First-principles data

At the r²SCAN level, LaGd3S6 (P21/m) shows a mean Bader basin volume (La) of 20.9 Å³, a mean Bader basin volume (Gd) of 16.8 Å³ and a mean Bader basin volume (S) of 29.3 Å³.
At the r²SCAN level, Cu4MnPt4 (I4/mmm, tetragonal) shows a mean Bader basin volume (Mn) of 10.2 Å³, a mean Bader basin volume (Pt) of 17.1 Å³ and a mean Bader basin volume (Cu) of 10.8 Å³.
At the r²SCAN level, La4OSe6V (P63mc, hexagonal) shows a mean Bader basin volume (La) of 20.9 Å³, a mean Bader basin volume (V) of 12.5 Å³, a mean Bader basin volume (O) of 13.7 Å³ and a mean Bader basin volume (Se) of 30.6 Å³.
At the r²SCAN level, Zr5ZnSb3 (P63/mcm) shows a mean Bader basin volume (Zr) of 16.4 Å³, a mean Bader basin volume (Zn) of 19.1 Å³ and a mean Bader basin volume (Sb) of 29.2 Å³.
At the r2SCAN+rVV10 level, C16H10Cl2N2O4 (P21/c, monoclinic) shows a mean Bader basin volume (C) of 9.4 Å³, a mean Bader basin volume (H) of 4.6 Å³, a mean Bader basin volume (O) of 17.1 Å³, a mean Bader basin volume (N) of 13.5 Å³ and a mean Bader basin volume (Cl) of 27.5 Å³.
According to r²SCAN, CaPt2Sr (P-6m2, hexagonal) has a mean Bader basin volume (Sr) of 19.2 Å³, a mean Bader basin volume (Ca) of 15.0 Å³ and a mean Bader basin volume (Pt) of 34.6 Å³.
At the r²SCAN level, NiRhScZn (F-43m, cubic) shows a mean Bader basin volume (Sc) of 9.6 Å³, a mean Bader basin volume (Ni) of 14.7 Å³, a mean Bader basin volume (Rh) of 19.4 Å³ and a mean Bader basin volume (Zn) of 12.7 Å³.
According to r²SCAN, CuPTa2 (P21/m, monoclinic) has a mean Bader basin volume (Ta) of 14.4 Å³, a mean Bader basin volume (Cu) of 12.9 Å³ and a mean Bader basin volume (P) of 16.2 Å³.
At the r²SCAN level, Rh2ScTa (P4/mmm, tetragonal) shows a mean Bader basin volume (Sc) of 10.1 Å³, a mean Bader basin volume (Ta) of 14.0 Å³ and a mean Bader basin volume (Rh) of 20.2 Å³.
According to r²SCAN, CuNi4Si (C2/m, monoclinic) has a mean Bader basin volume (Ni) of 10.8 Å³, a mean Bader basin volume (Cu) of 10.7 Å³ and a mean Bader basin volume (Si) of 10.0 Å³.
At the r2SCAN+rVV10 level, La4Bi2AsN2 (C2/m) shows a mean Bader basin volume (La) of 25.1 Å³, a mean Bader basin volume (Bi) of 52.1 Å³, a mean Bader basin volume (As) of 37.7 Å³ and a mean Bader basin volume (N) of 16.9 Å³.
At the r2SCAN+rVV10 level, Ba4OSbTe (Cmcm, orthorhombic) shows a mean Bader basin volume (Ba) of 30.1 Å³, a mean Bader basin volume (Sb) of 57.5 Å³, a mean Bader basin volume (O) of 16.8 Å³ and a mean Bader basin volume (Te) of 54.6 Å³.